First-principles data

WRuC (#160) / DFT (LDA) (remark: doubtful: it includes the strain energy of another functional's geometry) / formation energy from the elements: 0.2 eV per atom
Fe3Pt4Ni5 (Pmmm) / DFT (LDA) (remark: doubtful: it includes the strain energy of another functional's geometry) / formation energy from the elements: -0.1 eV per atom
PbRuSe4 (#65) / AM05 (remark: doubtful: it includes the strain energy of another functional's geometry) / formation energy from the elements: 0.1 eV per atom
Sr4RhSbO8 (#12) / DFT-PBE (remark: doubtful: it includes the strain energy of another functional's geometry) / formation energy from the elements: -2.2 eV per atom
ZrHfGe2Si2 (#5) / DFT-PBE / formation energy from the elements: -0.5 eV per atom
Au4GaAl7 (#160) / DFT-r2SCAN (remark: doubtful: it includes the strain energy of another functional's geometry) / formation energy from the elements: -0.5 eV per atom
Au2HgSiTe4 (I-42m) / DFT (LDA) / formation energy from the elements: 0.1 eV per atom
Bi3CoO6 (#1) / PBE+U / formation energy from the elements: -1.5 eV per atom
AuSbTe2 (P3m1) / PET-OMat-S (machine-learned potential) / formation energy from the elements: 0.1 eV per atom
Ca2In3As3 (P4mm) / DFT-PBEsol / formation energy from the elements: -0.5 eV per atom
KScSn2O6 (Amm2) / TPSS (remark: doubtful: it includes the strain energy of another functional's geometry) / formation energy from the elements: -2.1 eV per atom
ScLuO3 (P-3m1) / DFT-PBEsol / formation energy from the elements: -3.6 eV per atom
TaVC2 (P4/mmm) / SCAN / formation energy from the elements: -0.5 eV per atom
Ge2SbAsTe5 (P3m1) / DFT-PBE (remark: doubtful: it includes the strain energy of another functional's geometry) / formation energy from the elements: -0.1 eV per atom
Cd5S2Se2Te (I-4m2) / PET-OMat-S (machine-learned potential) / formation energy from the elements: -0.6 eV per atom
In3Al5As8 (#8) / DFT-PBEsol / formation energy from the elements: -0.3 eV per atom